DFT results

orthorhombic MgScZn3(001) surface [Cmcm], 6.5 Å film | WC | work function: 4.19 eV
Ga2NP [P-4m2], neutral Ga vacancy (next to 4 P), 32-atom cell | hybrid DFT (HSE06) | computed widest gap near the Fermi level: 0.488 eV | computed gap between filled and empty levels: 0.000 eV
zircon-type ScVO4 [I41/amd] | HSE06+BSE | binding energy of the lowest direct exciton: 0.526 eV | refractive index at 589 nm with excitons: 2.302
CoPt2Pd [R-3m] | DFT-PBEsol | density of states within about 0.2 eV of the Fermi level: 1.059 states/eV per atom | mean Fermi velocity: 4.052 10⁵ m/s | spin polarisation near the Fermi level: -32.02 % | shear modulus (Hill average): 100.3 GPa | Young's modulus (Hill average): 265.2 GPa | elastic constant C11: 426.7 GPa
trigonal GaAlN2 [P3m1], Si replacing N (site 7 of 8), 4.17% Si | hybrid DFT (HSE06) | computed widest gap near the Fermi level: 1.269 eV | computed gap between filled and empty levels: 0.000 eV | largest spin moment on one atom: 0.197 μB
monoclinic TiSn3S8 [P2/m], two-dimensional structure, 2 layers | r2SCAN+D3(BJ) | mean electron effective mass: 0.46 electron masses
hexagonal HfMoAs [P-62m] | PET-OMat-S (machine-learned potential) | shear modulus (Hill average): 104.7 GPa | Young's modulus (Hill average): 263.3 GPa | elastic constant C11: 321.0 GPa | elastic constant C12: 120.5 GPa | elastic constant C13: 112.7 GPa | elastic constant C33: 294.7 GPa
monoclinic Ta2Nb9 [C2/m] | DFT-PBEsol | bulk modulus: 187 GPa